DFT results

Task: estimate the PET-OMat-S (machine-learned potential) result for Ni2Pt2GeSi3 (Pm, monoclinic).
Answer: atomic volume 14.1 Å³/atom